Calculated properties

With PBEsol, we obtain for copper gallium aluminum oxide (Cu₂GaAlO₄) in No. 164 a mean electron effective mass of 0.54 m_e.
Calculations on Cs₆OBr₄ in No. 167 (biaxial ε∥ = +1.6%, (0001) plane) with HSE06+D3(BJ) yield a theoretical smallest direct gap of 2.846 eV.
With PBE, we obtain for Hg₂PCl in No. 160 (fixed Hg₂AsCl cell) a mean distance to the nearest neighbour of 2.617 Å and a mean distance from the P site to its 4 nearest neighbours of 2.587 Å.
With PBEsol, we obtain for Cs₂SnI₆ (cesium tin(IV) iodide) in No. 225 (+2% strain along [001], no Poisson relaxation) (remark: without LO-TO splitting) a highest zone-center phonon frequency of 157 cm-1.
Calculations on MgCdGa2Al2O8 in Imm2 (-1% uniaxial strain along [100]) with r2SCAN yield a hole mass (harmonic mean over directions) of 1.698 m_e, an energy relative to the unstrained cell of 0.749 meV/atom and a uniaxial stress, positive in tension of -2.184 GPa.
Calculations on HfTi₅C₃N₃ in No. 8 with PET-MAD-S 1.6 (machine-learned potential) yield a formation energy of -1.56 eV/atom.
With MS2, we obtain for Sc2In2AlN5 in Cm (remark: doubtful: it includes the strain energy of another functional's geometry) a formation energy of -0.93 eV/atom.
With LDA, we obtain for Sn3S2Se in P-3m1 (on the lattice of Pb3S2Se) an elastic constant C44 of 43.01 GPa, a Poisson's ratio (Hill average) of 0.225, a longitudinal speed of sound in a polycrystal of 4.082 km/s, a transverse speed of sound in a polycrystal of 2.431 km/s and an elastic Debye temperature of 269.4 K.